{"compound": "(101) surface of α-cristobalite SiO2 with 4.9 Q³ silanols per nm²", "system": "reaction O-Si(SiCl3)Cl2* + iPrOH → O-Si(SiCl3)Cl(OiPr)* + HCl (co-reactant's ligand exchange; following O-H* + Si2Cl6 → O-Si(SiCl3)Cl2* + HCl; the grafted Si is bonded to one O of the surface; SiCl3 = trichlorosilyl), 1.63 nm² cell", "method": "r2SCAN+rVV10", "length of the new Si-O bond in the product [Å]": 1.63, "length of the new H-O bond in the product [Å]": 0.97}
{"compound": "H/Si(110) at a coverage of one H on every top-layer Si atom", "system": "etch step (*Si)(*SiH)Si(OH)2 + H2O(g) + H2O(g) → (*SiH)Si(OH)3 + *SiH + H2O(g) (H2O breaking the Si-Si back bond, with a second H2O as the proton's relay; once the site has reacted with 1 H2O), 1.25 nm² cell", "method": "r2SCAN+rVV10", "length of the new Si-O bond in the product [Å]": 1.64, "length of the new Si-H bond in the product [Å]": 1.49}